Crystal; System; Theory; Remark; Result
amorphous Ga-Zn oxide (Ga:Zn = 2:1); "O atom (bonded to 1 Ga and 3 Zn; 3.76 Å from the defect) at interstitial H (charge -1; as H on metal; nearest metals Ga at 1.5 Å, Ga at 3.3 Å, Zn at 3.3 Å, Ga at 3.3 Å and Ga at 3.4 Å)"; HSE06 on r2SCAN geometries; "such values missed their lab check; a learned potential made the glass; usually not the lowest form at this charge; includes a lasting rearrangement of the glass"; C_Q(¹⁷O) -2.01 MHz
amorphous 1:1:4 indium-gallium-zinc oxide; "O atom (bonded to 1 In and 3 Zn; 3.17 Å from the defect) at an O vacancy holding one H (charge -1; as H on metal; the missing O was bonded to 1 In and 2 Zn; nearest metals Zn at 1.6 Å, Zn at 1.8 Å, In at 1.8 Å, Zn at 2.8 Å and In at 2.9 Å)"; r2SCAN; "such values missed their lab check; a learned potential made the glass; metals trap two of the electrons, and in HSE06 such forms are almost never as stable as charge +1"; "C_Q(¹⁷O) -1.60 MHz; quadrupole asymmetry parameter η 0.24"